calcium iridium boride Ca₂IrB (space group R3m)
functional: rev-vdW-DF2
remark: doubtful: it includes the strain energy of another functional's geometry
energy of formation: -0.40 eV per atom